Calculated properties

| Formula | Symmetry | System | experiment | Theory | Remark | Result |
|---|---|---|---|---|---|---|
| MgZnCl4 | P2/m | - | - | GLLB-SC | doubtful | hole mass (harmonic mean over directions) 1.751 m_e |
| MgZnSc₄O₈ | F4̄3m, no. 216 | +2.4% uniaxial strain along [001] | - | WC | - | hole mass (harmonic mean over directions) 1.143 m_e |
| BaSrCa2Ti4O12 | I4/mmm | - | - | GGA-PBE | doubtful | hole mass (harmonic mean over directions) 1.211 m_e |
| NKN (KNaNb₂O₆) | R3, no. 146 | - | - | r²SCAN | doubtful | hole mass (harmonic mean over directions) 1.853 m_e |
| Sr₃ZrTi₂O₉ | P3̄m1, no. 164 | +0.75% shear strain between [11-20] and [0001] | - | WC | - | hole mass (harmonic mean over directions) 1.159 m_e; energy relative to the unstrained cell 0.264 meV/atom; shear stress 0.895 GPa |
| SrGa₂TiO₆ | P4/mmm, no. 123 | - | - | GGA-PBEsol | - | hole mass (harmonic mean over directions) 0.917 m_e |
| cubic elpasolite cesium sodium yttrium fluoride | - | - | - | WC | doubtful | hole mass (harmonic mean over directions) 5.769 m_e |
| NaLiNb2O6 | R3 | -1.2% biaxial strain in the (0001) plane | - | GGA-PBEsol | - | hole mass (harmonic mean over directions) 2.381 m_e; energy relative to the unstrained cell 2.488 meV/atom; mean in-plane stress, positive in tension -2.600 GPa |
| Pb₂HfTiO₆ | Pmm2, no. 25 | +0.8% biaxial strain in the (001) plane | - | MS2 | doubtful | hole mass (harmonic mean over directions) 0.546 m_e |
| BaSrZr₂O₆ | P4/mmm, no. 123 | - | - | TPSS | doubtful | hole mass (harmonic mean over directions) 1.247 m_e |
| Ba3ZrTi2O9 | Pmm2 | - | - | r²SCAN | doubtful | hole mass (harmonic mean over directions) 1.326 m_e |
| gallium monophosphide (GaP) | - | - | hole mass = 0.5 m_e (mean value) | GGA-PBEsol | - | hole mass (harmonic mean over directions) 0.207 m_e |
| NaLiAsPN₄ | I4̄, no. 82 | +1.5% uniaxial strain along [001], other dimensions held | - | GGA-PBEsol | doubtful | hole mass (harmonic mean over directions) 1.401 m_e |
| Cu2Sc2S3Se | C2 | at 1.5 GPa | - | GGA-PBEsol | - | hole mass (harmonic mean over directions) 1.476 m_e |
| SnSiO4 | P2 | - | - | r²SCAN | - | hole mass (harmonic mean over directions) 5.252 m_e |
| InGaO₃ II | - | -1.5% uniaxial strain along [0001] | - | GGA-PBEsol | - | hole mass (harmonic mean over directions) 1.516 m_e; energy relative to the unstrained cell 1.673 meV/atom; uniaxial stress, positive in tension -2.879 GPa |